Simulation summary

reaction H2* → 2 H* on Ru(0001) precovered with 2.5 chd per nm², 1.59 nm² cell, chd: 1,3-cyclohexadiene / optB88-vdW//rev-vdW-DF2 (remark: the same calculation in rev-vdW-DF2 missed its lab check on clean surfaces' barriers; the clean surface's cell may differ in width) / TS energy shift, covered minus clean surface, gas-referenced 0.22 eV
MoI₂* → MoI* + I* on Mo(110) precovered with 10.7 N/nm², cell cross-section 1.12 nm^2 / rev-vdW-DF2 (remark: this method missed its lab check on clean surfaces' barriers; the layer has a lower arrangement that the search missed; the barrier may be too high, as the path starts above the reactants' lowest state; the layer rearranges into a higher form than its reference, and a lower one may exist) / TS energy shift, covered minus clean surface, gas-referenced 1.71 eV